DFT results

cubic ZnO2 by DFT (LDA) (remark: doubtful: it includes the strain energy of another functional's geometry) -> formation energy -1.05 eV per atom; vs experiment: formation enthalpy = -300 kJ/mol
GeSbTe3 (R3m, #160), [1-100] axis strained uniaxially by -0.8% by rVV10 (remark: without LO-TO splitting) -> highest zone-center phonon 172 cm⁻¹
Sc3Cu2Zn3 (P-62m, #189), with the lattice vectors of Sc3Pd2Zn3 by TM -> density of states within about 0.2 eV of the Fermi level 0.882 states/eV per atom
K2HfTeO6 (Fm-3m, #225), [001] axis strained uniaxially by -2.4% by r2SCAN-L -> volume 12.6 Å³ per atom
Pd3PtSi8 (Pm-3m, #221) by MS-B86bl -> volume 16.0 Å³ per atom
RhPtZnIn (Pmmm) by hybrid DFT (HSE06) -> transverse speed of sound in a polycrystal 2.350 km/s, elastic Debye temperature 314.9 K
Cs2Sr2PBi (P4mm, #99) by DFT-PBEsol -> bulk modulus 17 GPa
1T-SnSe2 (P-3m1, #164), [0001] axis strained uniaxially by +1% by rev-vdW-DF2 -> energy relative to the unstrained cell 0.156 meV/atom, uniaxial stress, positive in tension 0.229 GPa
BaVNiP2 (I-4m2, #119) by DFT (r2SCAN) -> lowest optical phonon at the zone centre (negative if imaginary) 85.55 cm⁻¹
HfScSi (Ima2, #46) by DFT (r2SCAN) -> lowest optical phonon at the zone centre (negative if imaginary) 99.27 cm⁻¹
AgAl3As2Se2 (P-4m2, #115) by DFT (LDA) -> computed smallest direct gap 0.991 eV
SnSiC (P-3m1, #164) by SevenNet-0 (machine-learned potential) -> volume 20.3 Å³ per atom
VTiSiC3 (P3m1, #156) by PET-OMat-S (machine-learned potential) -> volume 11.8 Å³ per atom
Pt3Au2 (P-3m1, #164) by DFT (LDA) -> density of states within about 0.2 eV of the Fermi level 0.966 states/eV per atom
NbSbS (Immm, #71) by DFT (r2SCAN) -> formation energy -0.48 eV per atom
Hf2C (P-31m), on the lattice of Ta2C by WC -> computed band gap 0.00 eV
ordered Mg0.5Zn0.5Sc (Fm-3m, #225) by TPSS -> formation energy -0.16 eV per atom
K2NaAgF6 (Fm-3m, #225) by SCAN (remark: doubtful: it includes the strain energy of another functional's geometry) -> formation energy -2.31 eV per atom
Zn5MgS6 (C2/m, #12) by DFT-PBEsol -> computed band gap 0.34 eV
BaGa2As2 (R-3m, #166) by PET-OMat-S (machine-learned potential) -> elastic constant C44 37.30 GPa, Poisson's ratio (Hill average) 0.219, longitudinal speed of sound in a polycrystal 4.154 km/s, transverse speed of sound in a polycrystal 2.492 km/s, elastic Debye temperature 273.7 K
cubic MgRbCl3 by DSH -> computed smallest direct gap 7.772 eV
Z phase (NbCrN), [001] axis strained uniaxially by +2% by OFR2 -> density of states within about 0.2 eV of the Fermi level 0.372 states/eV per atom, energy relative to the unstrained cell 5.952 meV/atom, uniaxial stress, positive in tension 8.541 GPa
LiCa2BiO (P4/mmm, #123) by r2SCAN+D3(BJ) -> volume 20.1 Å³ per atom
CdY3C (Pm-3m, #221) by AM05 -> formation energy -0.35 eV per atom